First-principles data

## Hf2Pt9Sn (P4/mmm)
r2SCAN meta-GGA results
unscreened Drude ħω_p: 1.80 eV
lowest unscreened intraband plasma energy over electric-field directions: 1.54 eV
lowest volume plasmon energy E_p: 13.39 eV
α_s (opaque sample): 43 %
light transmittance τ_v of a 10 nm layer: 12 %
bandwidth of hyperbolic dispersion: 0.00 eV

## TiNi5Zn2 (I4/mmm, no. 139)
r2SCAN meta-GGA results
unscreened Drude ħω_p: 3.20 eV
lowest unscreened intraband plasma energy over electric-field directions: 3.06 eV
lowest volume plasmon energy E_p: 12.00 eV
plasmonic FOM (−Re ε/Im ε) at 633 nm: 0.14
α_s (opaque sample): 38 %
light transmittance τ_v of a 10 nm layer: 14 %

## ZrInSn2 (P4/mmm, no. 123)
r2SCAN meta-GGA results
unscreened Drude ħω_p: 5.08 eV
lowest unscreened intraband plasma energy over electric-field directions: 4.94 eV
lowest volume plasmon energy E_p: 14.13 eV
plasmonic FOM (−Re ε/Im ε) at 633 nm: 0.39
α_s (opaque sample): 35 %
light transmittance τ_v of a 10 nm layer: 17 %

## LaRuGa6 (P4/mmm, no. 123)
r2SCAN meta-GGA results
unscreened Drude ħω_p: 4.91 eV
lowest unscreened intraband plasma energy over electric-field directions: 4.39 eV
lowest volume plasmon energy E_p: 14.27 eV
plasmonic FOM (−Re ε/Im ε) at 633 nm: 0.04
α_s (opaque sample): 38 %
light transmittance τ_v of a 10 nm layer: 25 %

## Cs2AgSnCl6 (I4/mmm, no. 139)
r²SCAN+rVV10 results
unscreened Drude ħω_p: 2.33 eV
lowest volume plasmon energy E_p: 1.11 eV
interband transition threshold: 1.97 eV
above-plasmon transparency window width: 0.86 eV
α_s (opaque sample): 78 %
light transmittance τ_v of a 10 nm layer: 76 %

## HfMo4 (C2/m, no. 12)
r2SCAN meta-GGA results
unscreened Drude ħω_p: 6.36 eV
lowest unscreened intraband plasma energy over electric-field directions: 5.66 eV
lowest volume plasmon energy E_p: 10.87 eV
plasmonic FOM (−Re ε/Im ε) at 633 nm: 0.12
α_s (opaque sample): 33 %
light transmittance τ_v of a 10 nm layer: 15 %

## Zr2ZnGa2 (C2/m, no. 12)
r2SCAN meta-GGA results
unscreened Drude ħω_p: 2.86 eV
lowest unscreened intraband plasma energy over electric-field directions: 2.55 eV
lowest volume plasmon energy E_p: 15.67 eV
α_s (opaque sample): 47 %
light transmittance τ_v of a 10 nm layer: 28 %
bandwidth of hyperbolic dispersion: 0.00 eV

## Zr2Pd4Au3 (C2/m, no. 12)
r2SCAN meta-GGA results
unscreened Drude ħω_p: 3.46 eV
lowest unscreened intraband plasma energy over electric-field directions: 3.12 eV
lowest volume plasmon energy E_p: 11.76 eV
α_s (opaque sample): 47 %
light transmittance τ_v of a 10 nm layer: 19 %
bandwidth of hyperbolic dispersion: 0.00 eV

## Y2Cd3Pb3 (Pmmm)
r2SCAN meta-GGA results
unscreened Drude ħω_p: 5.38 eV
lowest unscreened intraband plasma energy over electric-field directions: 5.31 eV
lowest volume plasmon energy E_p: 12.12 eV
plasmonic FOM (−Re ε/Im ε) at 633 nm: 0.71
α_s (opaque sample): 28 %
light transmittance τ_v of a 10 nm layer: 23 %

## ZrSb (P6_3/mmc, no. 194)
r²SCAN+rVV10 results
unscreened Drude ħω_p: 2.54 eV
lowest unscreened intraband plasma energy over electric-field directions: 2.09 eV
lowest volume plasmon energy E_p: 16.66 eV
α_s (opaque sample): 48 %
light transmittance τ_v of a 10 nm layer: 33 %
bandwidth of hyperbolic dispersion: 0.00 eV

## CaYAuZn (F-43m, no. 216)
r2SCAN meta-GGA results
unscreened Drude ħω_p: 4.97 eV
lowest volume plasmon energy E_p: 12.07 eV
plasmonic FOM (−Re ε/Im ε) at 633 nm: 0.33
α_s (opaque sample): 36 %
light transmittance τ_v of a 10 nm layer: 46 %
average interband ε₂ between 800 and 2500 nm: 24

## YAg3Al2 (Cmcm, no. 63)
r2SCAN meta-GGA results
unscreened Drude ħω_p: 4.20 eV
lowest unscreened intraband plasma energy over electric-field directions: 3.95 eV
lowest volume plasmon energy E_p: 11.49 eV
plasmonic FOM (−Re ε/Im ε) at 633 nm: 0.23
α_s (opaque sample): 38 %
light transmittance τ_v of a 10 nm layer: 26 %

## ScRh5Ga4 (P4/mmm, no. 123)
r2SCAN meta-GGA results
unscreened Drude ħω_p: 3.81 eV
lowest unscreened intraband plasma energy over electric-field directions: 3.15 eV
lowest volume plasmon energy E_p: 13.41 eV
α_s (opaque sample): 47 %
light transmittance τ_v of a 10 nm layer: 27 %
bandwidth of hyperbolic dispersion: 0.00 eV

## B2 LuIr
r2SCAN meta-GGA results
unscreened Drude ħω_p: 4.24 eV
lowest volume plasmon energy E_p: 12.21 eV
plasmonic FOM (−Re ε/Im ε) at 633 nm: 1.1
α_s (opaque sample): 34 %
light transmittance τ_v of a 10 nm layer: 46 %
average interband ε₂ between 800 and 2500 nm: 57

## Co2NiRh5 (I4/mmm)
r2SCAN meta-GGA results
unscreened Drude ħω_p: 6.39 eV
lowest unscreened intraband plasma energy over electric-field directions: 6.31 eV
lowest volume plasmon energy E_p: 8.60 eV
plasmonic FOM (−Re ε/Im ε) at 633 nm: 0.67
α_s (opaque sample): 23 %
light transmittance τ_v of a 10 nm layer: 13 %

## ordered BaZn2Ga1.5Al0.5 (P-4m2, no. 115)
r2SCAN meta-GGA results
unscreened Drude ħω_p: 5.19 eV
lowest unscreened intraband plasma energy over electric-field directions: 4.49 eV
lowest volume plasmon energy E_p: 11.29 eV
α_s (opaque sample): 40 %
light transmittance τ_v of a 10 nm layer: 24 %
bandwidth of hyperbolic dispersion: 0.00 eV

## LaPdSn (P-62m, no. 189)
r2SCAN meta-GGA results
unscreened Drude ħω_p: 2.10 eV
lowest unscreened intraband plasma energy over electric-field directions: 1.67 eV
lowest volume plasmon energy E_p: 12.97 eV
α_s (opaque sample): 46 %
light transmittance τ_v of a 10 nm layer: 24 %
bandwidth of hyperbolic dispersion: 0.00 eV

## La2PdAu3Sn2 (P3m1, no. 156)
r2SCAN meta-GGA results
unscreened Drude ħω_p: 3.95 eV
lowest unscreened intraband plasma energy over electric-field directions: 2.31 eV
lowest volume plasmon energy E_p: 11.51 eV
α_s (opaque sample): 43 %
light transmittance τ_v of a 10 nm layer: 34 %
bandwidth of hyperbolic dispersion: 0.00 eV

## ordered Ba0.5Ca0.5Cu5 (Pmmm, no. 47)
r2SCAN meta-GGA results
unscreened Drude ħω_p: 4.56 eV
lowest unscreened intraband plasma energy over electric-field directions: 3.64 eV
lowest volume plasmon energy E_p: 7.40 eV
plasmonic FOM (−Re ε/Im ε) at 633 nm: 0.84
α_s (opaque sample): 30 %
light transmittance τ_v of a 10 nm layer: 38 %

## La6IrPt5 (C2/m, no. 12)
r2SCAN meta-GGA results
unscreened Drude ħω_p: 4.69 eV
lowest unscreened intraband plasma energy over electric-field directions: 4.59 eV
lowest volume plasmon energy E_p: 1.02 eV
above-plasmon transparency window width: 0.00 eV
plasmonic FOM (−Re ε/Im ε) at 633 nm: 0.31
α_s (opaque sample): 47 %

## MgCuAgGa (F-43m, no. 216)
r2SCAN meta-GGA results
unscreened Drude ħω_p: 7.85 eV
lowest volume plasmon energy E_p: 12.54 eV
α_s (opaque sample): 30 %
light transmittance τ_v of a 10 nm layer: 15 %
average interband ε₂ between 800 and 2500 nm: 7.3

## Sc2NTe (R-3m, no. 166)
r2SCAN meta-GGA results
unscreened Drude ħω_p: 3.41 eV
lowest unscreened intraband plasma energy over electric-field directions: 1.16 eV
lowest volume plasmon energy E_p: 17.40 eV
α_s (opaque sample): 59 %
light transmittance τ_v of a 10 nm layer: 39 %
bandwidth of hyperbolic dispersion: 0.37 eV

## SrAl2Sn2 (P-3m1, no. 164)
r2SCAN meta-GGA results
unscreened Drude ħω_p: 1.85 eV
lowest unscreened intraband plasma energy over electric-field directions: 1.24 eV
lowest volume plasmon energy E_p: 12.66 eV
α_s (opaque sample): 54 %
light transmittance τ_v of a 10 nm layer: 19 %
bandwidth of hyperbolic dispersion: 0.00 eV

## MgRh2Al10 (Cmcm, no. 63)
r2SCAN meta-GGA results
unscreened Drude ħω_p: 3.01 eV
lowest unscreened intraband plasma energy over electric-field directions: 2.54 eV
lowest volume plasmon energy E_p: 16.98 eV
α_s (opaque sample): 35 %
light transmittance τ_v of a 10 nm layer: 10 %
bandwidth of hyperbolic dispersion: 0.00 eV